Calculated properties

r2SCAN+rVV10 run on Al3B3N4As2 (P3m1), (0001) in-plane biaxial strain of -0.5% finished: (0001) out-of-plane strain = 0.174 %
DFT-r2SCAN run on Mg2Y3Sn (P-3m1), (0001) in-plane biaxial strain of +1.2% finished: (0001) out-of-plane strain = -0.326 %
DFT-HSE06 run on Cs3Rb3Bi2 (P3m1), (0001) in-plane biaxial strain of +0.8% finished: (0001) out-of-plane strain = -0.303 %
r2SCAN+D3(BJ) run on GeBi6Te10 (R-3m), (0001) in-plane biaxial strain of -3.6% finished: (0001) out-of-plane strain = 3.796 %
DFT-HSE06 run on GaBPAs (R3m), +1.2% biaxial strain in the (0001) plane finished: (0001) out-of-plane strain = -0.392 %
DFT-r2SCAN run on LuIrAl (P-62m), (0001) in-plane biaxial strain of -1.2% finished: (0001) out-of-plane strain = 2.189 %
DFT-r2SCAN run on Pd3Cu2In2 (R-3m), +1% biaxial strain in the (0001) plane finished: (0001) out-of-plane strain = -0.462 %
DFT-r2SCAN run on Ti3Te4 (R-3), (0001) in-plane biaxial strain of +2% finished: (0001) out-of-plane strain = -2.312 %
HSE06+D3 run on In7GaTe3Se5 (P3m1), (0001) in-plane biaxial strain of +3% finished: (0001) out-of-plane strain = -2.193 %
DFT-PBEsol run on Ti2PtAl3 (P63/mmc), (0001) in-plane biaxial strain of +3% finished: (0001) out-of-plane strain = -1.987 %
DFT-r2SCAN run on InAl5N6 (P3m1), (0001) in-plane biaxial strain of -3% finished: (0001) out-of-plane strain = 1.548 %
DFT-r2SCAN run on In5Ga2PSb6 (R3m), (0001) in-plane biaxial strain of +1% finished: (0001) out-of-plane strain = -0.529 %
DFT-HSE06 run on In4Al2P5As (P3m1), (0001) in-plane biaxial strain of -1.6% finished: (0001) out-of-plane strain = 0.897 %
DFT-r2SCAN run on In6GaAlN8 (P3m1), +1.2% biaxial strain in the (0001) plane finished: (0001) out-of-plane strain = -0.847 %
DFT-r2SCAN run on Nb3Ru4In (R-3m), -1.5% biaxial strain in the (0001) plane finished: (0001) out-of-plane strain = 1.527 %
r2SCAN+D3(BJ) run on YOI (R-3m), (0001) in-plane biaxial strain of -2.4% finished: (0001) out-of-plane strain = 1.222 %
DFT-r2SCAN run on Ti3Nb2V2N7 (R3m), +1.5% biaxial strain in the (0001) plane finished: (0001) out-of-plane strain = -1.429 %
r2SCAN+rVV10 run on W3Se2Te4 (P-6m2), +2% biaxial strain in the (0001) plane finished: (0001) out-of-plane strain = -0.810 %
DFT-PBEsol run on Mn2Ga2Si (P-3m1), (0001) in-plane biaxial strain of -2% finished: (0001) out-of-plane strain = 0.725 %
DFT-r2SCAN run on ZnO (P3m1), (0001) in-plane biaxial strain of +2.4% finished: (0001) out-of-plane strain = -2.423 %
DFT-r2SCAN run on Au4In3Sn3Sb2 (R3m), +0.5% biaxial strain in the (0001) plane finished: (0001) out-of-plane strain = -0.828 %
DFT-r2SCAN run on Sc4CdCu2Zn (R-3m), (0001) in-plane biaxial strain of +0.75% finished: (0001) out-of-plane strain = -0.424 %
DFT-r2SCAN run on Pt2AuSn4 (R-3m), +1% biaxial strain in the (0001) plane finished: (0001) out-of-plane strain = -0.644 %
DFT-r2SCAN run on Cd2Hg4S3Se3 (P3m1), (0001) in-plane biaxial strain of +3.6% finished: (0001) out-of-plane strain = -3.171 %
DFT-r2SCAN run on CeCo3B2 (P6/mmm), (0001) in-plane biaxial strain of +3% finished: (0001) out-of-plane strain = -3.323 %
DFT-PBEsol run on URhIn (P-62m), (0001) in-plane biaxial strain of +1% finished: (0001) out-of-plane strain = -1.432 %
DFT-r2SCAN run on Mn5CoNi (R3m), (0001) in-plane biaxial strain of -1% finished: (0001) out-of-plane strain = 0.543 %
DFT-PBEsol run on K2GeF6 (P-3m1), -1.2% biaxial strain in the (0001) plane finished: (0001) out-of-plane strain = 0.807 %
DFT-r2SCAN run on Ru2AgCu4 (R3m), (0001) in-plane biaxial strain of +0.75% finished: (0001) out-of-plane strain = -0.571 %
r2SCAN+rVV10 run on ScSb3Se6 (R-3m), -1% biaxial strain in the (0001) plane finished: (0001) out-of-plane strain = 0.860 %
DFT-r2SCAN run on SrMgAg2In2 (P-3m1), (0001) in-plane biaxial strain of -0.5% finished: (0001) out-of-plane strain = 0.315 %
DFT-r2SCAN run on ZrSiC2 (P3m1), (0001) in-plane biaxial strain of -1.5% finished: (0001) out-of-plane strain = 1.076 %